Relaxed structures from a DFT study of La substituting for Hf at the (011) twin boundary in monoclinic HfO2

They can include metastable forms and reference structures, such as a clean host or a free molecule. Learned potentials proposed many of the starting structures, and made any amorphous part.

A periodic cell (Hf107LaO216, charge -1), relaxed in r2SCAN:
324
Lattice="9.3556 -7.3571 0 5.9847 7.3571 0 -0.0218 0.1695 32.8333" pbc="T T T"
O 4.736 -2.232 0.403
O 9.85 -2.232 0.402
O 5.607 5.125 0.403
O 7.115 -3.172 0.745
O 12.228 -3.172 0.746
O 1.817 0.668 0.719
O 6.93 0.669 0.719
O 12.043 0.669 0.72
O 7.986 4.186 0.745
Hf 7.802 -5.281 0.77
Hf 3.56 2.076 0.77
Hf 8.674 2.076 0.77
Hf 8.225 -1.146 0.949
Hf 3.111 -1.147 0.95
Hf 13.338 -1.146 0.95
O 9.536 -4.702 1.601
O 5.294 2.656 1.602
O 10.408 2.655 1.602
O 4.097 0.347 1.981
O 9.209 0.348 1.982
O 14.323 0.348 1.981
Hf 5.565 -3.063 2.26
Hf 10.679 -3.063 2.257
Hf 6.436 4.295 2.259
O 1.49 -1.138 2.489
O 6.604 -1.139 2.488
O 11.717 -1.138 2.49
Hf 0.85 0.895 2.644
Hf 5.965 0.895 2.643
Hf 11.077 0.895 2.645
O 6.704 -4.923 2.651
O 2.461 2.434 2.651
O 7.575 2.434 2.65
O 3.787 -2.181 2.758
O 8.901 -2.181 2.754
O 4.66 5.178 2.759
O 9.13 -5.695 4.196
O 4.89 1.663 4.196
O 10.005 1.667 4.198
O 6.198 -3.007 4.279
O 11.313 -3.007 4.276
O 7.069 4.35 4.277
Hf 2.684 -1.511 4.354
Hf 7.8 -1.509 4.351
Hf 12.912 -1.508 4.354
O 2.021 0.527 4.435
O 7.135 0.528 4.433
O 12.249 0.529 4.437
Hf 7.341 -4.868 4.713
Hf 3.101 2.485 4.712
Hf 8.213 2.487 4.711
O 4.429 -0.921 5.247
O 9.549 -0.919 5.236
O 5.297 6.439 5.25
O 8.488 -3.275 5.311
O 4.24 4.081 5.317
O 9.355 4.08 5.321
Hf 9.805 -6.704 5.95
Hf 5.565 0.652 5.948
Hf 10.676 0.653 5.952
O 10.887 -4.767 6.195
Hf 5.136 -2.718 6.222
Hf 10.256 -2.719 6.21
O 6.642 2.594 6.193
O 11.756 2.595 6.197
Hf 6.005 4.639 6.22
O 6.705 -1.237 6.31
O 11.818 -1.236 6.317
O 7.574 6.119 6.311
O 8.047 -5.81 6.504
O 3.803 1.533 6.499
O 8.908 1.529 6.497
O 3.988 -2.073 7.778
O 9.114 -2.07 7.76
O 4.864 5.276 7.78
O 1.094 0.682 7.958
O 6.208 0.694 7.961
O 11.318 0.696 7.964
Hf 6.9 -5.176 8.089
O 6.268 -3.127 8.097
O 11.386 -3.138 8.09
Hf 2.664 2.171 8.089
Hf 7.772 2.186 8.082
O 7.138 4.228 8.086
Hf 2.228 -1.188 8.348
Hf 7.357 -1.19 8.342
Hf 12.462 -1.185 8.356
O 9.541 2.736 8.948
O 8.66 -4.619 8.99
O 3.383 0.375 9.029
O 8.474 0.392 9.037
O 13.599 0.383 9.02
O 4.427 2.74 8.973
Hf 4.678 -3.03 9.591
Hf 9.832 -3.034 9.571
Hf 5.579 4.34 9.598
O 5.775 -1.064 9.843
O 10.892 -1.061 9.842
O 6.637 6.281 9.845
Hf 5.124 0.979 9.943
Hf 9.353 -6.397 9.96
O 10.962 -4.951 9.986
Hf 10.208 0.965 9.959
O 6.717 2.471 10.003
O 11.818 2.454 10.002
O 2.891 -2.196 10.091
O 13.154 -2.18 10.096
O 8.065 -2.147 10.076
O 8.224 -5.773 11.548
O 10.574 -3.029 11.526
O 4.029 1.634 11.533
O 9.144 1.716 11.527
O 5.192 -2.985 11.62
Hf 6.934 -1.419 11.626
O 6.22 4.381 11.647
Hf 12.057 -1.463 11.675
Hf 7.826 5.919 11.675
O 1.201 0.566 11.769
O 6.299 0.627 11.803
O 11.384 0.563 11.8
Hf 6.414 -4.864 12.032
Hf 2.274 2.484 12.037
Hf 7.353 2.551 12.056
O 3.709 -0.872 12.345
O 13.922 -0.929 12.349
O 8.722 -0.757 12.332
O 7.436 -3.218 12.491
O 3.376 4.141 12.732
O 8.48 4.191 12.751
Hf 8.919 -6.771 13.355
Hf 4.738 0.603 13.367
Hf 9.786 0.61 13.381
Hf 4.262 -2.621 13.541
O 10.169 -4.961 13.58
La 9.291 -2.751 13.622
O 6.033 -1.209 13.603
O 11.17 -1.138 13.645
O 5.821 2.649 13.585
O 10.921 2.605 13.584
Hf 5.092 4.74 13.602
O 6.859 6.17 13.606
O 7.384 -5.554 13.936
O 3.177 1.703 13.945
O 8.191 1.76 13.893
O 3.633 -0.921 14.815
O 13.874 -0.802 14.819
O 8.723 -0.609 15.008
O 5.385 -2.966 15.357
Hf 1.988 2.383 15.378
Hf 7.092 2.499 15.357
Hf 12.172 2.475 15.375
O 6.301 4.412 15.368
Hf 7.739 6.026 15.425
Hf 12.006 -1.308 15.45
Hf 6.875 -1.236 15.456
O 0.805 0.64 15.547
O 5.843 0.7 15.472
O 11.038 0.703 15.513
O 3.775 4.225 15.514
O 10.641 -3.058 15.557
O 8.753 4.144 15.636
O 7.868 -3.089 15.723
O 7.366 -5.662 16.858
O 3.131 1.68 16.876
O 8.186 1.67 16.862
Hf 4.181 -2.809 17.108
Hf 5.059 4.54 17.113
Hf 9.313 -2.828 17.194
O 5.738 -1.296 17.215
O 10.828 -1.289 17.216
O 6.595 6.029 17.224
O 10.039 -4.829 17.332
Hf 9.819 0.583 17.323
O 5.823 2.586 17.271
O 10.935 2.593 17.273
Hf 8.981 -6.766 17.378
Hf 4.754 0.603 17.389
O 3.248 -0.975 17.605
O 13.45 -0.987 17.57
O 8.38 -0.995 17.705
O 3.466 3.999 18.325
O 7.743 -3.387 18.447
O 8.599 3.995 18.366
Hf 6.499 -4.942 18.709
Hf 2.26 2.427 18.724
Hf 7.38 2.434 18.717
O 1.156 0.515 18.948
O 6.262 0.531 18.945
O 11.365 0.529 18.921
Hf 12.007 -1.506 19.017
Hf 7.769 5.83 19.028
O 5.33 -2.966 19.141
Hf 6.896 -1.534 19.051
O 8.112 -6.143 19.248
O 10.466 -2.966 19.154
O 3.892 1.263 19.248
O 9.007 1.28 19.228
O 6.213 4.382 19.154
O 3.076 -1.866 20.568
O 8.191 -1.863 20.588
O 13.298 -1.873 20.555
O 10.94 -4.938 20.74
O 6.702 2.421 20.746
O 11.812 2.417 20.736
Hf 9.368 -6.398 20.813
Hf 5.133 0.968 20.821
Hf 10.236 0.968 20.797
O 5.803 -1.049 20.939
O 10.915 -1.045 20.927
O 6.672 6.302 20.937
Hf 4.69 -3.009 21.135
Hf 9.801 -3.007 21.145
Hf 5.563 4.351 21.14
O 8.562 -4.56 21.543
O 4.319 2.802 21.547
O 9.434 2.802 21.546
O 8.602 0.43 21.946
O 3.491 0.427 21.952
O 13.718 0.422 21.954
Hf 2.259 -1.119 22.379
Hf 7.374 -1.116 22.386
Hf 12.482 -1.118 22.373
O 6.26 -3.08 22.606
O 11.373 -3.079 22.605
O 7.132 4.279 22.609
Hf 6.925 -5.107 22.676
Hf 2.685 2.251 22.679
Hf 7.801 2.253 22.678
O 1.127 0.792 22.799
O 6.24 0.793 22.803
O 11.353 0.791 22.798
O 3.892 -2.228 22.968
O 9.006 -2.229 22.975
O 4.76 5.131 22.967
O 8.173 -5.494 24.237
O 3.931 1.861 24.239
O 9.045 1.859 24.239
O 6.7 -1.161 24.413
O 11.814 -1.161 24.407
O 7.572 6.197 24.41
Hf 5.14 -2.619 24.508
Hf 10.255 -2.618 24.513
Hf 6.01 4.739 24.508
O 10.918 -4.645 24.602
O 6.675 2.713 24.604
O 11.788 2.712 24.602
Hf 9.809 -6.603 24.812
Hf 5.568 0.755 24.815
Hf 10.682 0.754 24.811
O 4.336 -0.793 25.253
O 9.451 -0.792 25.256
O 14.564 -0.793 25.253
O 8.624 -3.167 25.666
O 4.38 4.19 25.662
O 9.493 4.191 25.662
Hf 7.379 -4.714 26.052
Hf 3.138 2.642 26.053
Hf 8.251 2.643 26.053
O 2.02 0.685 26.273
O 7.134 0.685 26.275
O 12.248 0.684 26.273
Hf 2.695 -1.331 26.372
Hf 7.81 -1.331 26.374
Hf 12.923 -1.33 26.372
O 6.239 -2.789 26.466
O 11.354 -2.788 26.466
O 7.11 4.569 26.465
O 8.987 -5.861 26.641
O 4.745 1.497 26.643
O 9.86 1.498 26.642
O 3.933 -1.614 27.962
O 9.047 -1.613 27.964
O 4.805 5.743 27.962
O 6.733 -4.756 28.059
O 2.491 2.602 28.059
O 7.604 2.603 28.059
Hf 0.935 1.159 28.158
Hf 6.049 1.159 28.159
Hf 11.162 1.158 28.158
O 1.559 -0.894 28.265
O 6.673 -0.894 28.266
O 11.786 -0.894 28.266
Hf 5.561 -2.785 28.47
Hf 10.674 -2.784 28.47
Hf 6.432 4.573 28.469
O 9.458 -4.353 28.825
O 5.216 3.004 28.825
O 10.33 3.004 28.826
O 8.847 -6.736 29.613
O 4.605 0.621 29.614
O 9.718 0.621 29.613
Hf 3.083 -0.963 29.823
Hf 8.197 -0.963 29.824
Hf 13.31 -0.963 29.823
O 7.109 -2.941 29.923
O 12.222 -2.941 29.922
O 7.98 4.417 29.923
O 2.11 0.937 29.976
O 7.224 0.937 29.976
O 12.337 0.937 29.976
Hf 7.883 -4.908 30.054
Hf 3.641 2.449 30.054
Hf 8.755 2.45 30.055
O 4.713 -2.03 30.335
O 9.826 -2.03 30.335
O 5.584 5.327 30.334
O 9.276 -4.536 31.572
O 5.034 2.821 31.573
O 10.147 2.821 31.574
O 1.943 -1.049 31.709
O 7.056 -1.049 31.709
O 12.17 -1.049 31.709
Hf 0.93 0.951 31.73
Hf 6.043 0.951 31.73
Hf 11.157 0.951 31.73
O 6.653 -4.766 31.797
Hf 5.846 -2.849 31.808
Hf 10.961 -2.849 31.807
O 2.412 2.591 31.797
O 7.525 2.591 31.797
Hf 6.717 4.509 31.808
O 4.17 0.517 32.349
O 9.283 0.517 32.349
O 14.396 0.517 32.349

A periodic cell (Hf107LaO216, charge -1), relaxed in r2SCAN:
324
Lattice="9.3556 -7.3571 0 5.9847 7.3571 0 -0.0218 0.1695 32.8333" pbc="T T T"
O 4.894 -2.269 0.337
O 10.008 -2.269 0.338
O 5.765 5.087 0.338
O 1.968 0.637 0.645
O 7.083 0.638 0.645
O 12.197 0.637 0.645
Hf 7.966 -5.318 0.678
O 7.274 -3.21 0.672
O 12.388 -3.21 0.674
Hf 3.723 2.039 0.68
Hf 8.838 2.04 0.678
O 8.145 4.148 0.671
Hf 3.268 -1.179 0.873
Hf 8.382 -1.178 0.873
Hf 13.496 -1.178 0.874
O 9.688 -4.732 1.54
O 5.446 2.624 1.538
O 10.561 2.625 1.536
O 4.253 0.317 1.908
O 9.368 0.319 1.906
O 14.48 0.318 1.907
Hf 5.723 -3.099 2.182
Hf 10.836 -3.099 2.182
Hf 6.594 4.258 2.182
O 1.65 -1.171 2.416
O 6.763 -1.17 2.416
O 11.877 -1.17 2.417
O 6.861 -4.955 2.579
Hf 1.008 0.863 2.566
Hf 6.122 0.864 2.565
Hf 11.237 0.864 2.565
O 2.618 2.401 2.58
O 7.732 2.403 2.577
O 3.948 -2.211 2.687
O 9.063 -2.206 2.687
O 4.821 5.148 2.689
O 9.287 -5.732 4.125
O 5.047 1.628 4.125
O 10.163 1.632 4.122
O 6.357 -3.035 4.206
O 11.47 -3.037 4.205
O 7.228 4.321 4.205
Hf 2.845 -1.542 4.272
Hf 7.956 -1.54 4.271
Hf 13.07 -1.543 4.273
O 2.179 0.494 4.363
O 7.295 0.497 4.361
O 12.407 0.496 4.366
Hf 7.501 -4.9 4.631
Hf 3.257 2.454 4.63
Hf 8.373 2.46 4.628
O 8.648 -3.307 5.229
O 4.588 -0.951 5.175
O 9.697 -0.948 5.181
O 4.401 4.047 5.238
O 9.519 4.052 5.238
O 5.452 6.407 5.185
Hf 0.609 0.619 5.871
Hf 5.722 0.619 5.869
Hf 10.833 0.621 5.868
O 11.047 -4.797 6.12
Hf 10.408 -2.754 6.134
Hf 5.299 -2.748 6.14
O 6.801 2.56 6.117
O 11.92 2.567 6.125
Hf 6.164 4.603 6.139
O 1.747 -1.272 6.24
O 6.863 -1.267 6.24
O 11.973 -1.273 6.243
O 8.215 -5.83 6.432
O 3.962 1.505 6.426
O 9.081 1.527 6.42
O 4.151 -2.116 7.699
O 9.25 -2.139 7.695
O 5.017 5.226 7.705
O 1.253 0.659 7.886
O 6.366 0.661 7.89
O 11.48 0.661 7.881
Hf 7.061 -5.212 8.004
O 6.438 -3.16 8.037
O 11.534 -3.171 8.019
Hf 2.823 2.14 8.005
Hf 7.931 2.151 7.996
O 7.294 4.189 8.018
Hf 2.391 -1.226 8.267
Hf 7.51 -1.205 8.274
Hf 12.626 -1.228 8.266
O 3.534 0.341 8.947
O 13.769 0.339 8.92
O 8.67 0.365 8.889
O 4.584 2.694 8.901
O 9.684 2.71 8.915
O 8.792 -4.634 8.951
Hf 4.851 -3.061 9.511
Hf 9.972 -3.06 9.497
Hf 5.731 4.283 9.518
O 5.935 -1.109 9.768
O 11.057 -1.098 9.769
Hf 10.387 0.929 9.847
O 6.792 6.236 9.763
Hf 9.516 -6.439 9.873
O 11.11 -4.95 9.922
Hf 5.274 0.925 9.872
O 6.875 2.405 9.934
O 11.972 2.401 9.918
O 3.07 -2.218 10.004
O 13.295 -2.237 10.014
O 8.288 -2.045 10.052
O 8.37 -5.88 11.434
O 4.162 1.579 11.447
O 5.484 -3.019 11.533
O 10.61 -3.025 11.53
O 9.235 1.465 11.454
Hf 7.055 -1.53 11.595
Hf 12.219 -1.503 11.584
O 6.351 4.316 11.555
Hf 7.956 5.848 11.576
O 1.351 0.523 11.704
O 6.443 0.535 11.736
O 11.55 0.532 11.725
Hf 6.634 -4.897 11.942
Hf 2.391 2.452 11.954
Hf 7.485 2.459 11.984
O 7.859 -3.345 12.323
O 3.804 -0.952 12.284
O 14.053 -0.985 12.291
O 3.504 4.106 12.638
O 8.656 4.07 12.567
O 8.714 -0.968 12.778
Hf 9.076 -6.815 13.288
Hf 4.835 0.545 13.279
Hf 10.014 0.616 13.285
O 10.181 -4.862 13.415
Hf 9.495 -2.821 13.423
Hf 4.334 -2.667 13.549
O 6.056 -1.309 13.468
O 11.124 -1.247 13.463
O 5.966 2.602 13.483
O 11.073 2.63 13.455
Hf 5.241 4.677 13.524
O 6.997 6.067 13.495
O 7.453 -5.708 13.782
O 3.226 1.641 13.792
O 8.354 1.647 13.843
O 3.782 -0.886 14.748
O 14.007 -0.889 14.752
O 8.025 -3.105 14.955
O 10.778 -3.073 15.099
Hf 12.096 -1.383 15.247
O 11.156 0.668 15.239
Hf 12.313 2.427 15.25
O 5.551 -2.997 15.337
Hf 1.899 -1.362 15.309
Hf 6.989 -1.288 15.256
O 0.906 0.626 15.313
O 5.988 0.668 15.307
Hf 2.143 2.367 15.28
Hf 7.232 2.447 15.285
O 6.454 4.364 15.29
O 8.971 4.156 15.393
O 3.892 4.172 15.454
O 8.85 -0.661 15.642
O 7.59 -5.599 16.709
O 3.346 1.634 16.725
O 8.31 1.696 16.807
La 9.36 -2.831 17.007
Hf 5.22 4.553 17.04
Hf 4.39 -2.827 17.088
O 6.06 -1.29 17.104
O 11.205 -1.26 17.054
O 11.092 2.515 17.129
O 6.83 6.054 17.091
O 10.358 -4.95 17.17
Hf 9.893 0.517 17.238
O 5.967 2.575 17.166
Hf 9.167 -6.771 17.302
Hf 4.949 0.594 17.302
O 3.527 -0.983 17.599
O 13.774 -0.979 17.687
O 8.664 4.048 18.117
O 3.642 3.976 18.209
O 7.623 -3.339 18.35
O 8.778 -0.85 18.262
Hf 6.585 -4.993 18.629
Hf 7.525 2.468 18.647
Hf 2.448 2.409 18.654
Hf 12.162 -1.532 18.948
O 1.31 0.487 18.881
O 11.512 0.485 18.879
O 6.421 0.559 18.898
Hf 7.938 5.833 18.944
O 8.311 -6.029 19.139
O 5.301 -2.965 19.053
Hf 7.056 -1.493 19.061
O 6.367 4.383 19.069
O 10.715 -3.047 19.161
O 4.068 1.266 19.163
O 9.255 1.548 19.159
O 3.166 -1.962 20.511
O 13.43 -1.927 20.504
O 8.248 -2.062 20.617
Hf 9.511 -6.418 20.739
O 11.106 -5.004 20.686
Hf 10.37 0.95 20.712
O 6.852 2.436 20.689
O 11.968 2.42 20.66
Hf 5.286 0.965 20.76
O 5.933 -1.066 20.881
O 11.04 -1.076 20.87
O 6.807 6.283 20.866
Hf 4.828 -3.037 21.07
Hf 9.969 -3.042 21.093
Hf 5.715 4.344 21.074
O 4.475 2.779 21.505
O 8.755 -4.61 21.557
O 9.623 2.767 21.585
O 3.623 0.394 21.846
O 8.69 0.397 21.777
O 13.833 0.399 21.835
Hf 7.521 -1.164 22.343
Hf 2.395 -1.148 22.315
Hf 12.615 -1.147 22.301
Hf 7.067 -5.139 22.605
O 6.401 -3.113 22.569
O 11.533 -3.118 22.559
Hf 2.826 2.21 22.606
Hf 7.941 2.223 22.61
O 7.281 4.253 22.561
O 1.266 0.744 22.744
O 6.377 0.758 22.746
O 11.489 0.756 22.731
O 4.051 -2.213 22.904
O 9.189 -2.203 22.939
O 4.92 5.131 22.904
O 8.295 -5.566 24.182
O 4.065 1.798 24.178
O 9.156 1.759 24.182
Hf 5.283 -2.656 24.442
O 1.737 -1.194 24.356
O 6.852 -1.196 24.367
O 11.969 -1.19 24.35
Hf 6.157 4.705 24.442
O 11.057 -4.688 24.543
Hf 10.413 -2.654 24.46
O 6.813 2.676 24.541
O 11.921 2.668 24.544
Hf 10.834 0.716 24.745
Hf 0.6 0.718 24.75
Hf 5.716 0.718 24.753
O 4.494 -0.833 25.215
O 9.622 -0.835 25.243
O 5.366 6.524 25.216
O 8.763 -3.209 25.591
O 9.623 4.146 25.57
O 4.518 4.15 25.583
Hf 7.521 -4.757 25.984
Hf 3.284 2.599 25.985
Hf 8.393 2.596 25.984
O 2.169 0.645 26.218
O 7.282 0.645 26.222
O 12.398 0.645 26.221
Hf 2.839 -1.373 26.302
Hf 7.957 -1.374 26.31
Hf 13.07 -1.37 26.305
O 6.382 -2.837 26.405
O 11.503 -2.834 26.41
O 7.254 4.523 26.406
O 9.139 -5.886 26.585
O 4.898 1.47 26.585
O 10.018 1.481 26.582
O 4.075 -1.671 27.9
O 9.189 -1.669 27.91
O 4.949 5.693 27.903
O 6.887 -4.795 28.002
O 2.644 2.561 28
O 7.758 2.562 27.999
Hf 1.086 1.117 28.092
Hf 6.2 1.117 28.094
Hf 11.313 1.118 28.091
O 1.705 -0.936 28.202
O 6.818 -0.938 28.204
O 11.931 -0.936 28.205
Hf 5.713 -2.827 28.404
Hf 10.827 -2.826 28.407
Hf 6.584 4.531 28.403
O 9.619 -4.398 28.786
O 5.376 2.96 28.782
O 10.49 2.96 28.786
O 9.001 -6.778 29.556
O 4.757 0.578 29.554
O 9.871 0.579 29.554
Hf 3.234 -1.008 29.753
Hf 8.349 -1.007 29.758
Hf 13.462 -1.006 29.755
O 7.262 -2.978 29.862
O 12.376 -2.978 29.861
O 2.263 0.89 29.909
O 7.375 0.89 29.91
O 12.489 0.89 29.91
O 8.133 4.379 29.86
Hf 8.026 -4.95 29.985
Hf 3.784 2.407 29.985
Hf 8.898 2.407 29.985
O 4.862 -2.073 30.275
O 9.976 -2.073 30.278
O 5.733 5.284 30.275
O 9.394 -4.588 31.541
O 5.154 2.77 31.538
O 10.266 2.769 31.54
O 2.092 -1.088 31.645
O 7.204 -1.088 31.647
O 12.319 -1.088 31.647
O 6.783 -4.806 31.72
Hf 6.003 -2.882 31.739
Hf 11.118 -2.882 31.741
Hf 1.075 0.907 31.655
Hf 6.189 0.908 31.656
Hf 11.302 0.907 31.655
O 2.542 2.551 31.72
O 7.655 2.552 31.72
Hf 6.874 4.476 31.739
O 4.315 0.463 32.281
O 9.427 0.461 32.279
O 14.541 0.461 32.28
